* ordered Hf0.25Ti0.75 (P63/mmc): r2SCAN r²SCAN adhesion energy per unit area on copper (111) 3.16 J/m^2, γ_int with Cu(111) (r2SCAN) 0.54 J/m^2, adhesion-to-cohesion ratio for contact with copper (111) at the r²SCAN level 1.009
* Sc2Pd3 (Cmcm): r2SCAN r²SCAN adhesion energy per unit area on copper (111) 2.35 J/m^2, adhesion-to-cohesion ratio for contact with copper (111) at the r²SCAN level 0.748